First-principles data

[DFT (r2SCAN)] triclinic BaFe2IrO6(O2) (space group P-1): volume = 12.8 A^3/atom
[r2SCAN+U+rVV10] trigonal VCl2 (space group P-3m1): energy per unit area required to peel a layer from the bulk = 13.5 meV Å⁻², E_exfol/atom = 50 meV atom⁻¹, single-layer ionisation potential = 6.01 eV, monolayer electron affinity χ = 2.71 eV
[hybrid DFT (HSE06)] monoclinic Y2TiVO6(111) slab (space group P21/c), top layer 3 O, then O, from the bulk band edges: E_vac − E_VBM = 4.38 eV
[r2SCAN with HSE06 band edges] tetragonal ordered BeTe0.6Se0.4 (space group I-4m2), N_{Se}: acceptor level (0/-) above Ev = 0.11 eV, acceptor level (0/-) below Ec = 2.55 eV
[r2SCAN with HSE06 band edges] tetragonal MgAs4 (space group P41212), P_{As}, Wyckoff position 8b at (0.02, 0.9, 0.13), most favourable chemical potential limit for the defect: defect formation energy ΔHD,q (q = 0, EF = EV) = 0.12 eV
[DFT (r2SCAN)] PrNi2Ge2 (space group I4/mmm), (103) surface, ending in Ni over Ge: outward relaxation of surface Ni atoms relative to the slab center = -0.44 Å
[r2SCAN+rVV10] AgGaGeSe4 (space group I-4), (100) surface, ending in half a plane of Se over half a plane of Se and AgGaGe: surface energy γ = 0.55 J m-2
[r2SCAN+rVV10 with HSE06 band edges] monoclinic ordered AgInSe1.5S0.5 (space group C2), Cr_{In}, under the most favorable growth conditions for the defect: defect formation energy ΔHD,q (q = +2, EF = EV) = 1.64 eV, defect formation energy ΔHD,q (q = +1, EF = EV) = 1.09 eV, defect formation energy ΔHD,q (q = 0, EF = EV) = 1.58 eV, defect formation energy ΔHD,q (q = -1, EF = EV) = 2.87 eV, defect formation energy ΔHD,q (q = -2, EF = EV) = 4.86 eV
[r2SCAN with HSE06 band edges] N-wollastonite (YSiO2N) (space group C2/c), V_{N}, at (0.1, 0.34, 0.12), Wyckoff 8f, defect E_form minimized over allowed chemical potentials (remark: further charges may be stable; By its imaginary polar vibration the perfect crystal would distort at 0 K, and these numbers are for the undistorted form): defect formation energy E^f for a mid-gap Fermi level = 0.76 eV
[hybrid DFT (HSE06)] rhombohedral SrB2S4(0001) slab (space group R-3), top layer Sr, then 3 S, from the bulk band edges: CBM depth below vacuum = 3.78 eV
[r2SCAN+rVV10] monoclinic BaAs3 (space group C2/m), Cu at infinite dilution (remark: it replaces As): ΔH_sol at saturation = 0.96 eV, volume change ΔV = -1.9 Å³ per solute atom
[DFT (r2SCAN)] Ti3NiIr2GaAl2 (space group Amm2), (010) surface, ending in half a plane of Al over Ir: workfunction = 4.42 eV
[DFT (r2SCAN)] rhombohedral ordered Zr0.75Ti0.25N (space group R-3m), neutral V_{N}, N-rich growth conditions, 6c site at fractional coordinates (0, 0, 0.13): energy of formation = 3.24 eV
[DFT (r2SCAN)] orthorhombic La4As3O4(100) slab (space group Amm2), top layer LaO, then As and, on the other side, top layer As, then LaO: averaged surface energy E_surf = 0.78 J m-2, isotropic part of the mean tensile surface stress = 0.5 N/m
[DFT (r2SCAN)] Mo0.25Cr0.75P4 (space group C2/c), random alloy: average Mo–P nearest-neighbor distance = 2.42 Å, average Cr–P nearest-neighbor distance = 2.36 Å
[hybrid DFT (HSE06)] monoclinic HfO2 (space group P21/c), Si on Hf's site next to a vacancy of Hf (remark: the host may rearrange around Si_Hf–v_Hf(0); Si_Hf–v_Hf can rearrange into a lower defect): metastable acceptor level (0/-) above Ev = 2.03 eV, metastable acceptor level (0/-) below Ec = 3.65 eV